DFT results

1. rhombohedral BaGdO3 (11-20) surface [R-3c]: RPBE DFT-RPBE adsorption energy E_ads of O 2.04 eV
2. hexagonal Mn3Ge [P63/mmc], (10-10) surface: RPBE DFT-RPBE adsorption energy E_ads of O -0.83 eV
3. orthorhombic CoNiB (1 1 3) surface [Fmmm]: RPBE DFT-RPBE adsorption energy E_ads of O -0.386 eV
4. Ti5VCo4 [P4/mmm], (110) surface: RPBE DFT-RPBE adsorption energy E_ads of O -2.73 eV, RPBE Ead(CO) -2.81 eV, RPBE adsorption energy of O relative to that of CO 0.09 eV
5. cubic ZrCu5 (1 1 1) surface [F-43m]: RPBE DFT-RPBE adsorption energy E_ads of O -1.03 eV, RPBE Ead(OOH) 2.60 eV, RPBE adsorption energy of O relative to that of OOH -3.63 eV
6. tetragonal Pd4Au5 (3 0 1) surface [I4/mmm]: RPBE DFT-RPBE adsorption energy E_ads of O 2.017 eV, RPBE Ead(OOH) 4.19 eV, RPBE adsorption energy of O relative to that of OOH -2.17 eV
7. CoAsS [Pca21], (010) surface: RPBE DFT-RPBE adsorption energy E_ads of O 1.73 eV, RPBE Ead(CO) -1.13 eV, RPBE adsorption energy of O relative to that of CO 2.87 eV
8. D8m W5Si3 (1 0 1) surface: RPBE DFT-RPBE adsorption energy E_ads of O -1.36 eV
9. V4SiC3 [P63/mmc], (10-10) surface: RPBE DFT-RPBE adsorption energy E_ads of O -0.989 eV
10. orthorhombic Sr2Pd (1 0 0) surface [Pnma]: RPBE (remark: relaxed again to a c axis 13% longer than its try's) DFT-RPBE adsorption energy E_ads of O -2.22 eV
11. tetragonal Mg2NiIr5B2 (1 1 0) surface [P4/mbm]: RPBE DFT-RPBE adsorption energy E_ads of O -0.13 eV, RPBE Ead(OH) -1.38 eV, RPBE adsorption energy of O relative to that of OH 1.25 eV
12. NiPdSi [P-62m], (11-21) surface: RPBE DFT-RPBE adsorption energy E_ads of O -0.04 eV, RPBE Ead(CO) -1.40 eV, RPBE adsorption energy of O relative to that of CO 1.36 eV
13. C14 Laves phase TiFe2 (10-10) surface: RPBE DFT-RPBE adsorption energy E_ads of O -2.581 eV
14. orthorhombic ZrNiZn4 (0 0 1) surface [Pmma]: RPBE DFT-RPBE adsorption energy E_ads of O -2.05 eV, RPBE Ead(CO) -1.68 eV, RPBE adsorption energy of O relative to that of CO -0.36 eV
15. Mg3TaPt12 [P4/mmm], (114) surface: RPBE DFT-RPBE adsorption energy E_ads of O -0.58 eV, DFT-RPBE adsorption energy E_ads of C 1.40 eV, RPBE adsorption energy difference E_ads(C) − E_ads(O) 1.981 eV
16. cubic GdMgNi4 (1 1 1) surface [F-43m]: RPBE DFT-RPBE adsorption energy E_ads of O -1.36 eV, RPBE Ead(OH) -1.40 eV, RPBE adsorption energy of O relative to that of OH 0.04 eV